DFT-PBE predicts that Al2Ti5C3 MAX phase ((0001) biaxial strain, ε = -2%) has an out-of-plane strain normal to (0001) of 0.929 %. PBE+D3(BJ) predicts that ordered In0.5Ga0.5Te [#187] ((0001) biaxial strain, ε = -0.8%) has an out-of-plane strain normal to (0001) of 0.445 %.